r2SCAN+rVV10 run on slab model of the cubic HfO2 (111) surface (Fm-3m, free-standing, 5 cation layers), adsorbate density 1 HF/44 Å² on each face (remark: not checked against measurements; the film left that phase as it relaxed, and what it became depends on the search) finished: excess energy per surface area (mean of both faces, relative to the crystal and free HF at 0 K) = 0.360 J/m², energy relative to the bulk monoclinic (P21/c) phase and free HF at 0 K = 302.0 meV per cation